Calculations on the reaction Ni(iPr-amd)* + H* → Ni* + HiPr-amd* on Al-terminated Ni2Al3(10-11) (HiPr-amd: N,N'-diisopropylacetamidine, iPr-amd: N,N'-diisopropylacetamidinate) with r2SCAN+rVV10//rev-vdW-DF2 (remark: the same calculation in rev-vdW-DF2 missed its lab check) yield an activation barrier from reactants adsorbed at infinite separation of 1.93 eV.
Calculations on the reaction Ir(EtCp)(cod)* + O* → Ir(cyclo[C(CHCH3)CHCHCHCH])(cod)* + OH* on Ir(211) precovered with 7.7 O per nm² (1.82 nm² cell, cod: 1,5-cyclooctadiene) with optB88-vdW//rev-vdW-DF2 (remark: the same calculation in rev-vdW-DF2 missed its lab check on clean surfaces' barriers) yield an activation barrier from reactants adsorbed at infinite separation of 0.82 eV.
With RPBE//rev-vdW-DF2, we obtain for the reaction RuCp2* + H* → Ru(Cp)* + CpH* on Al-terminated RuAl(100) precovered with 16.1 H per nm² (surface cell area 1.61 nm²) (remark: the layer rearranges into a higher form than its reference, and a lower one may exist; DFT didn't follow the whole path) an activation barrier from reactants adsorbed at infinite separation of 1.83 eV.
Calculations on the surface step CHCCHCHO* + O* → CHCCHCO* + OH* on the (100) face of rhodium with rev-vdW-DF2 (remark: this method missed its lab check) yield an activation barrier from reactants adsorbed at infinite separation of 1.43 eV.
Calculations on the reaction NH3* + F* -> NH2* + HF* on silicon-terminated ZrSi2(021) (axis order c < a < b) with RPBE//rev-vdW-DF2 yield an activation barrier from reactants adsorbed at infinite separation of 1.08 eV.
With r2SCAN+rVV10//rev-vdW-DF2, we obtain for the reaction AlCl* + H* → Al* + HCl* on Al/Cu-terminated θ-CuAl2(101) (remark: the same calculation in rev-vdW-DF2 missed its lab check) an activation barrier from reactants adsorbed at infinite separation of 1.95 eV.
With optB88-vdW//rev-vdW-DF2, we obtain for the reaction Ru(chd)(CO)3* + O* → Ru(chd)(CO)2* + CO2* on Ru(10-15) precovered with 5.9 O per nm² (1.69 nm² cell, chd: 1,3-cyclohexadiene) (remark: the same calculation in rev-vdW-DF2 missed its lab check on clean surfaces' barriers; a ligand is bound by another atom than usual; the layer rearranges into a higher form than its reference, and a lower one may exist; an adsorbed state may be short-lived; the barrier may be far too high, as the path may not begin at the reactant's lowest pose; the search may have missed a lower arrangement of the layer) an activation barrier from reactants adsorbed at infinite separation of 1.51 eV.
With optB88-vdW//rev-vdW-DF2, we obtain for H2O* + I* → HI* + OH* on Mo(110) (6.2 I/nm² precoverage) (surface cell area 1.12 nm²) (remark: the same calculation in rev-vdW-DF2 missed its lab check on clean surfaces' barriers; the path may rise further; only an estimate, as no saddle converged) an activation barrier from reactants adsorbed at infinite separation of 1.03 eV and a reverse activation energy relative to the separately adsorbed products of 0.05 eV.